Computed values

crystal, symmetry, method, result
Rb3NaS2, Ibam, r2SCAN+rVV10, quadrupole coupling size (S) 2.87 MHz; highest NQR line (S) 1.60 MHz
F2SbV, C2/m, r2SCAN+U+rVV10, quadrupole coupling size (Sb) 231 MHz; highest NQR line (Sb) 69.0 MHz; field gradient Vzz (F) -3.88 ×10²¹ V/m²; field gradient's asymmetry (F) 0.17
CuGe3La, Cmmm, DFT (r2SCAN), quadrupole coupling size (Cu) 5.84 MHz; highest NQR line (Cu) 2.92 MHz
Ba2MgAu3Al4, P-4m2, DFT (r2SCAN), quadrupole coupling size (Mg) 3.65 MHz; highest NQR line (Mg) 1.10 MHz
Li6NaO6Ta, R-3m, DFT (r2SCAN), quadrupole coupling size (Li) 0.212 MHz; highest NQR line (Li) 0.107 MHz; field gradient Vzz (Ta) 14.1 ×10²¹ V/m²; field gradient's asymmetry (Ta) 0.00; quadrupole coupling size (Ta) 1078 MHz; highest NQR line (Ta) 231 MHz
BaCu2GeS4, I222, DFT (r2SCAN), quadrupole coupling size (Cu) 52.1 MHz; highest NQR line (Cu) 26.1 MHz; field gradient Vzz (Ge) 0.46 ×10²¹ V/m²; field gradient's asymmetry (Ge) 0.27; quadrupole coupling size (Ge) 2.18 MHz; highest NQR line (Ge) 0.360 MHz
CuNbPtRu, Pmmm, DFT (r2SCAN), quadrupole coupling size (Ru) 80.7 MHz; highest NQR line (Ru) 22.2 MHz; field gradient Vzz (Cu) -2.11 ×10²¹ V/m²; field gradient's asymmetry (Cu) 0.69; quadrupole coupling size (Cu) 11.2 MHz; highest NQR line (Cu) 6.03 MHz
NaBaAs2, Pnma, r2SCAN+rVV10, quadrupole coupling size (Ba) 37.1 MHz; highest NQR line (Ba) 20.4 MHz
TiNi2Au, Pmmn, DFT (r2SCAN), quadrupole coupling size (Ni) 5.32 MHz; highest NQR line (Ni) 2.67 MHz
Tl2BiScS4, P2/m, r2SCAN+rVV10, quadrupole coupling size (Sc) 4.50 MHz; highest NQR line (Sc) 0.957 MHz
CuGa2NiPt4, P4/mmm, DFT (r2SCAN), quadrupole coupling size (Cu) 4.74 MHz; highest NQR line (Cu) 2.37 MHz
B2Mn5Ti2V, P4/mbm, DFT (r2SCAN), quadrupole coupling size (V) 2.53 MHz; highest NQR line (V) 0.542 MHz; field gradient Vzz (B) -0.29 ×10²¹ V/m²; field gradient's asymmetry (B) 0.33; quadrupole coupling size (B) 0.289 MHz; highest NQR line (B) 0.147 MHz
Ba2CeCu2Se5, C2/m, r2SCAN+rVV10, quadrupole coupling size (Cu) 7.14 MHz; highest NQR line (Cu) 3.57 MHz
GeSn2Y, P4/mmm, DFT (r2SCAN), quadrupole coupling size (Ge) 64.4 MHz; highest NQR line (Ge) 10.7 MHz
Ca2O7Ta2, C2/m, DFT (r2SCAN), quadrupole coupling size (Ta) 865 MHz; highest NQR line (Ta) 180 MHz
Al3Ca2GaPt4, P-4m2, DFT (r2SCAN), quadrupole coupling size (Ga) 1.91 MHz; highest NQR line (Ga) 0.956 MHz
Cl8Li3MgNa3, R-3m, DFT (r2SCAN), quadrupole coupling size (Li) 0.011 MHz; highest NQR line (Li) 0.006 MHz; field gradient Vzz (Mg) 0.162 ×10²¹ V/m²; field gradient's asymmetry (Mg) 0.00; quadrupole coupling size (Mg) 0.777 MHz; highest NQR line (Mg) 0.233 MHz
Br8PuRb2Sr, P-1, r2SCAN+U, quadrupole coupling size (Sr) 60.4 MHz; highest NQR line (Sr) 9.58 MHz
Ag3Br2F6Ni, C2/m, r2SCAN+U, quadrupole coupling size (Br) 218 MHz; highest NQR line (Br) 119 MHz
Ca2GaAl3, R-3m, DFT (r2SCAN), quadrupole coupling size (Ga) 11.0 MHz; highest NQR line (Ga) 5.48 MHz; field gradient Vzz (Al) 1.17 ×10²¹ V/m²; field gradient's asymmetry (Al) 0.43; quadrupole coupling size (Al) 4.15 MHz; highest NQR line (Al) 1.20 MHz
Ba2GdTaO6, C2/m, DFT (r2SCAN), quadrupole coupling size (Gd) 57.9 MHz; highest NQR line (Gd) 32.9 MHz; field gradient Vzz (Ta) 1.08 ×10²¹ V/m²; field gradient's asymmetry (Ta) 0.80; quadrupole coupling size (Ta) 83.1 MHz; highest NQR line (Ta) 16.6 MHz
Br6CsHgU, P-31c, r2SCAN+U, quadrupole coupling size (Br) 88.8 MHz; highest NQR line (Br) 45.2 MHz
Cr2GaO8Rb, C2/m, DFT (r2SCAN), quadrupole coupling size (Ga) 4.11 MHz; highest NQR line (Ga) 2.10 MHz; field gradient Vzz (Cr) 0.88 ×10²¹ V/m²; field gradient's asymmetry (Cr) 0.40; quadrupole coupling size (Cr) 3.20 MHz; highest NQR line (Cr) 1.64 MHz
CrCuGaO4, P4122, r2SCAN+U, quadrupole coupling size (Ga) 10.4 MHz; highest NQR line (Ga) 5.51 MHz; field gradient Vzz (Cr) -1.18 ×10²¹ V/m²; field gradient's asymmetry (Cr) 0.67; quadrupole coupling size (Cr) 4.28 MHz; highest NQR line (Cr) 2.29 MHz